With r2SCAN, we obtain for SnTiSc in No. 139 a formation energy of -0.57 eV per atom.